DFT results

Si dangling bond (backed by three O) with added Cl near the interface of nitrided SiO2 on Si(001), z = 5.9 Å into amorphous SiO2, with z = 0 at interface 1
functional: HSE06 hybrid DFT
remark: one site in one model; shallow levels aren't counted; a lower structure may be missing
charge state stable for all Fermi levels in the Si band gap: 0.00 e

near-interfacial oxygen vacancy in the Si4O5N2/Si(001) system, 2.8 Å deep in the a-Si4O5N2 layer measured from interface 1, bonded to 2 Si
functional: HSE06 hybrid DFT
remark: one site in one model; shallow levels aren't counted; includes a wider rearrangement of the stack
charge state stable for all Fermi levels in the Si band gap: 0.00 e

N dangling bond (back-bonded to two Si atoms) with added H near the Si3N4/Si(001) interface, z = 4.4 Å into amorphous Si3N4, with z = 0 at interface 1
functional: HSE06 hybrid DFT
remark: one site in one model; shallow levels aren't counted; a lower structure may be missing
charge state stable for all Fermi levels in the Si band gap: 0.00 e

Si dangling bond (backed by two Si and one O) with added F near the interface of HfO2/SiO2 on Si(001), 0.5 Å inside the Si from interface 4, where its bottom (001) surface meets SiO2
functional: r2SCAN meta-GGA
remark: one site in one model; shallow levels aren't counted; a lower structure may be missing
charge state stable for all Fermi levels in the Si band gap: 0.00 e